- tetragonal CsSn4O8 (I4/m, No. 87): r2SCAN unscreened Drude plasma energy 2.46 eV, minimum unscreened plasma energy over polarizations 1.89 eV, ħω of the lowest plasmon 1.68 eV, onset of interband transitions 5.20 eV, width of the transparent region above the plasmon frequency 3.52 eV, αs (opaque sample) 70 %
- Sc3HfTi2N6 (C2/m): r2SCAN unscreened Drude plasma energy 5.56 eV, minimum unscreened plasma energy over polarizations 5.50 eV, ħω of the lowest plasmon 2.07 eV, width of the transparent region above the plasmon frequency 0.00 eV, localized surface plasmon resonance quality factor −ε1/ε2 at 633 nm 0.71, αs (opaque sample) 43 %
- orthorhombic Y2Mg3Cu9 (C222, No. 21): r2SCAN unscreened Drude plasma energy 4.65 eV, minimum unscreened plasma energy over polarizations 4.39 eV, ħω of the lowest plasmon 12.53 eV, localized surface plasmon resonance quality factor −ε1/ε2 at 633 nm 1.1, αs (opaque sample) 30 %, luminous transmittance of a 10 nm thick film 36 %
- hexagonal YbC6 (P63/mmc, No. 194): r2SCAN unscreened Drude plasma energy 5.37 eV, minimum unscreened plasma energy over polarizations 3.94 eV, ħω of the lowest plasmon 3.95 eV, width of the transparent region above the plasmon frequency 0.00 eV, localized surface plasmon resonance quality factor −ε1/ε2 at 633 nm 2.1, αs (opaque sample) 31 %
- hexagonal GaZr4N2S (P-6m2, No. 187): r2SCAN unscreened Drude plasma energy 4.09 eV, minimum unscreened plasma energy over polarizations 2.30 eV, ħω of the lowest plasmon 16.22 eV, localized surface plasmon resonance quality factor −ε1/ε2 at 633 nm 0.07, αs (opaque sample) 41 %, luminous transmittance of a 10 nm thick film 26 %
- orthorhombic La2GaSn (Amm2, No. 38): r2SCAN unscreened Drude plasma energy 2.57 eV, minimum unscreened plasma energy over polarizations 1.78 eV, ħω of the lowest plasmon 12.34 eV, αs (opaque sample) 52 %, luminous transmittance of a 10 nm thick film 24 %, hyperbolic window width 0.02 eV
- orthorhombic La2CuSn3 (Fmmm, No. 69): r2SCAN unscreened Drude plasma energy 2.59 eV, minimum unscreened plasma energy over polarizations 2.33 eV, ħω of the lowest plasmon 12.78 eV, αs (opaque sample) 48 %, luminous transmittance of a 10 nm thick film 27 %, hyperbolic window width 0.00 eV
- monoclinic Mg3Pd2In4 (C2/m, No. 12): r2SCAN unscreened Drude plasma energy 5.89 eV, minimum unscreened plasma energy over polarizations 4.77 eV, ħω of the lowest plasmon 11.92 eV, localized surface plasmon resonance quality factor −ε1/ε2 at 633 nm 0.73, αs (opaque sample) 26 %, luminous transmittance of a 10 nm thick film 21 %
- tetragonal NbW2Ir3 (P4/mmm, No. 123): r2SCAN unscreened Drude plasma energy 7.19 eV, minimum unscreened plasma energy over polarizations 5.73 eV, αs (opaque sample) 38 %, luminous transmittance of a 10 nm thick film 13 %, hyperbolic window width 0.00 eV, mean interband ε″ (800–2500 nm) 19
- tetragonal V4Rh5In (P4/mmm, No. 123): r2SCAN unscreened Drude plasma energy 4.10 eV, minimum unscreened plasma energy over polarizations 3.10 eV, ħω of the lowest plasmon 11.31 eV, αs (opaque sample) 36 %, luminous transmittance of a 10 nm thick film 12 %, hyperbolic window width 0.00 eV
- tetragonal Nb5WMo4 (P4/mmm, No. 123): r2SCAN unscreened Drude plasma energy 7.96 eV, minimum unscreened plasma energy over polarizations 7.59 eV, ħω of the lowest plasmon 11.43 eV, localized surface plasmon resonance quality factor −ε1/ε2 at 633 nm 0.20, αs (opaque sample) 32 %, luminous transmittance of a 10 nm thick film 21 %
- tetragonal Ba2InGa3Al4 (P-4m2, No. 115): r2SCAN unscreened Drude plasma energy 3.58 eV, minimum unscreened plasma energy over polarizations 1.66 eV, ħω of the lowest plasmon 11.85 eV, αs (opaque sample) 40 %, luminous transmittance of a 10 nm thick film 15 %, hyperbolic window width 0.02 eV
- tetragonal Ni2PtIn (I4/mmm, No. 139): r2SCAN unscreened Drude plasma energy 4.50 eV, minimum unscreened plasma energy over polarizations 3.94 eV, localized surface plasmon resonance quality factor −ε1/ε2 at 633 nm 0.48, αs (opaque sample) 36 %, luminous transmittance of a 10 nm thick film 28 %, hyperbolic window width 0.00 eV
- orthorhombic PtCuAu (Cmcm, No. 63): r2SCAN unscreened Drude plasma energy 6.50 eV, minimum unscreened plasma energy over polarizations 6.16 eV, ħω of the lowest plasmon 22.44 eV, localized surface plasmon resonance quality factor −ε1/ε2 at 633 nm 0.51, αs (opaque sample) 31 %, luminous transmittance of a 10 nm thick film 25 %
- hexagonal Mo9Se11 (P63/m, No. 176): r2SCAN unscreened Drude plasma energy 0.71 eV, minimum unscreened plasma energy over polarizations 0.54 eV, ħω of the lowest plasmon 21.64 eV, αs (opaque sample) 63 %, luminous transmittance of a 10 nm thick film 39 %, hyperbolic window width 0.00 eV
- tetragonal CaInP (P4/nmm, No. 129): r2SCAN+rVV10 unscreened Drude plasma energy 3.53 eV, minimum unscreened plasma energy over polarizations 2.15 eV, ħω of the lowest plasmon 13.29 eV, αs (opaque sample) 59 %, luminous transmittance of a 10 nm thick film 48 %, hyperbolic window width 0.23 eV
- orthorhombic Y3Rh2Zn9 (Immm, No. 71): r2SCAN unscreened Drude plasma energy 3.77 eV, minimum unscreened plasma energy over polarizations 2.82 eV, ħω of the lowest plasmon 13.54 eV, localized surface plasmon resonance quality factor −ε1/ε2 at 633 nm 0.79, αs (opaque sample) 33 %, luminous transmittance of a 10 nm thick film 33 %
- hexagonal Ti5Ge3 (P63/mcm, No. 193): r2SCAN unscreened Drude plasma energy 2.40 eV, minimum unscreened plasma energy over polarizations 2.08 eV, ħω of the lowest plasmon 18.57 eV, αs (opaque sample) 46 %, luminous transmittance of a 10 nm thick film 25 %, hyperbolic window width 0.00 eV
- orthorhombic Sc6Ni5Pt (Cmmm, No. 65): r2SCAN unscreened Drude plasma energy 5.90 eV, minimum unscreened plasma energy over polarizations 5.83 eV, ħω of the lowest plasmon 13.16 eV, localized surface plasmon resonance quality factor −ε1/ε2 at 633 nm 0.21, αs (opaque sample) 40 %, luminous transmittance of a 10 nm thick film 50 %
- orthorhombic Rh2SnBi (Pmc21, No. 26): r2SCAN unscreened Drude plasma energy 3.43 eV, minimum unscreened plasma energy over polarizations 2.50 eV, ħω of the lowest plasmon 15.87 eV, αs (opaque sample) 45 %, luminous transmittance of a 10 nm thick film 24 %, hyperbolic window width 0.00 eV
- NbRuSi (Pnma): r2SCAN unscreened Drude plasma energy 3.19 eV, minimum unscreened plasma energy over polarizations 2.48 eV, ħω of the lowest plasmon 22.11 eV, αs (opaque sample) 43 %, luminous transmittance of a 10 nm thick film 17 %, hyperbolic window width 0.00 eV
- orthorhombic Pt5Ga (Cmmm, No. 65): r2SCAN unscreened Drude plasma energy 4.71 eV, minimum unscreened plasma energy over polarizations 4.06 eV, localized surface plasmon resonance quality factor −ε1/ε2 at 633 nm 0.34, αs (opaque sample) 32 %, luminous transmittance of a 10 nm thick film 15 %, hyperbolic window width 0.00 eV
- monoclinic FePt (C2/m, No. 12): r2SCAN unscreened Drude plasma energy 5.93 eV, minimum unscreened plasma energy over polarizations 5.15 eV, localized surface plasmon resonance quality factor −ε1/ε2 at 633 nm 0.30, αs (opaque sample) 36 %, luminous transmittance of a 10 nm thick film 20 %, hyperbolic window width 0.00 eV
- tetragonal WPt9Al2 (P4/mmm, No. 123): r2SCAN unscreened Drude plasma energy 2.71 eV, minimum unscreened plasma energy over polarizations 1.93 eV, αs (opaque sample) 40 %, luminous transmittance of a 10 nm thick film 11 %, hyperbolic window width 0.00 eV, mean interband ε″ (800–2500 nm) 36
- orthorhombic Sc3Cu4Ga4 (Immm, No. 71): r2SCAN unscreened Drude plasma energy 3.90 eV, minimum unscreened plasma energy over polarizations 3.67 eV, ħω of the lowest plasmon 14.33 eV, localized surface plasmon resonance quality factor −ε1/ε2 at 633 nm 0.17, αs (opaque sample) 41 %, luminous transmittance of a 10 nm thick film 28 %
- tetragonal Y4ScIr5 (P4/mmm, No. 123): r2SCAN unscreened Drude plasma energy 5.31 eV, minimum unscreened plasma energy over polarizations 4.79 eV, ħω of the lowest plasmon 11.63 eV, localized surface plasmon resonance quality factor −ε1/ε2 at 633 nm 0.91, αs (opaque sample) 36 %, luminous transmittance of a 10 nm thick film 45 %
- monoclinic Ta4BTe5 (C2/m, No. 12): r2SCAN unscreened Drude plasma energy 2.41 eV, minimum unscreened plasma energy over polarizations 1.20 eV, ħω of the lowest plasmon 19.29 eV, αs (opaque sample) 55 %, luminous transmittance of a 10 nm thick film 35 %, hyperbolic window width 0.23 eV
- hexagonal CoIr (P-6m2, No. 187): r2SCAN unscreened Drude plasma energy 6.29 eV, minimum unscreened plasma energy over polarizations 5.21 eV, ħω of the lowest plasmon 14.15 eV, localized surface plasmon resonance quality factor −ε1/ε2 at 633 nm 0.22, αs (opaque sample) 32 %, luminous transmittance of a 10 nm thick film 9 %
- CaYIr2Al (Imm2): r2SCAN unscreened Drude plasma energy 3.94 eV, minimum unscreened plasma energy over polarizations 2.98 eV, ħω of the lowest plasmon 6.95 eV, localized surface plasmon resonance quality factor −ε1/ε2 at 633 nm 0.01, αs (opaque sample) 48 %, luminous transmittance of a 10 nm thick film 36 %
- Y2CuAgGa2 (P3m1): r2SCAN unscreened Drude plasma energy 3.74 eV, minimum unscreened plasma energy over polarizations 3.47 eV, ħω of the lowest plasmon 7.66 eV, localized surface plasmon resonance quality factor −ε1/ε2 at 633 nm 0.44, αs (opaque sample) 42 %, luminous transmittance of a 10 nm thick film 35 %
- hexagonal Lu5Si3 (P63/mcm, No. 193): r2SCAN unscreened Drude plasma energy 2.14 eV, ħω of the lowest plasmon 15.51 eV, αs (opaque sample) 50 %, luminous transmittance of a 10 nm thick film 25 %, hyperbolic window width 0.00 eV, mean interband ε″ (800–2500 nm) 21
- tetragonal Sc5PdAu4 (P4/mmm, No. 123): r2SCAN unscreened Drude plasma energy 5.48 eV, minimum unscreened plasma energy over polarizations 4.97 eV, ħω of the lowest plasmon 11.89 eV, localized surface plasmon resonance quality factor −ε1/ε2 at 633 nm 0.71, αs (opaque sample) 39 %, luminous transmittance of a 10 nm thick film 63 %